* oxygen vacancy near the interface of (110)-oriented GaAs with HfO<sub>2</sub>, 0.8 Å into the amorphous HfO2 from interface 1, the upper (110) face of GaAs against HfO2, at a site bonded to 1 Ga + 2 Hf: HISS (remark: one site in one model; shallow levels aren't counted) stable charge with the Fermi level at the VBM of GaAs 0.00 e, stable charge with the Fermi level at the CBM of GaAs -2 e